Calculated properties

methylated a-SiO2 slab modeling SiOCH, bearing 2.8 Si-CH3 groups and 1.4 OH groups per nm², reaction O-H* + Ru(PhEt)(Et-chd) → O-Ru(PhEt)(Et-chd·H)* (Ru(PhEt)(Et-chd) = (1-ethyl-1,4-cyclohexadiene)(ethylbenzene)ruthenium) at a full inhibitor layer of bis(dimethylamino)dimethylsilane (bound by SiMe2(NMe2)2 + H* → SiC4H12N* + C2H7N; 0.7 per nm²), 1.45 nm² cell by r2SCAN+rVV10 (remark: one patch of a glass that a learned potential made; the slab may have a lower form) => reacting H-C distance at the transition state 1.15 Å, reacting Ru-O distance at the transition state 2.78 Å, reacting O-H distance at the transition state 1.88 Å, reacting Ru-C distance at the transition state 2.38 Å